Calculated properties

AlN (101̄0) facet with one Al–NH₂ bond per top Al and one N–H bond per top N, reaction N-AlMeCl* + H → N-AlCl* + CH4 (ligand's removal by a hydrogen atom; following N-H* + AlMe2Cl → N-AlMeCl* + CH4; the grafted Al is bonded to one N and one NH2 of the surface), periodic cell with a 0.93 nm² cross section
functional: r2SCAN+rVV10
remark: not checked against measurements
forward barrier from the adsorbed state: 0.78 eV
energy of the transition state with respect to the infinitely separated reactants: 0.65 eV
reverse energy barrier from the product state before desorption: 2.09 eV
overall energy barrier including desorption (largest rise from any state to a subsequent one): 0.78 eV

Si0.5Ge0.5(100)-(2×1), with one Cl on each dimer atom, etch step Cl2(g) → Cl (held as an anion, near the surface but with no covalent bond to it) + Cl (on the site's own Ge and its neighbour Si), with the surface's Ge-Si (the named bond) parted (the first reaction of Cl2 near the Ge-Si dimer bond of (*Si)2(*SiCl)GeCl), near the site: one Si atom starts bonded to Cl at 2.04, Ge at 2.38, Ge at 2.39, Ge at 2.46 Å, 1.22 nm² cell
functional: transition-state theory on r2SCAN+rVV10
remark: this method missed its lab check on barriers; another bond may react more easily; one random arrangement of the alloy
log10 of the reaction rate per free site (s⁻¹) from the gas at 1 Torr and 25 °C: -3.9
log10 of the reaction rate per free site (s⁻¹) from the gas at 1 Torr and 250 °C: -1.2
log10 of the reaction rate per free site (s⁻¹) from the gas at 1 Torr and 600 °C: 0.4
log10 of the first-order rate constant in s⁻¹ for reaction of the adsorbed reactant at 25 °C: 2.8
log10 of the first-order rate constant in s⁻¹ for reaction of the adsorbed reactant at 250 °C: 6.7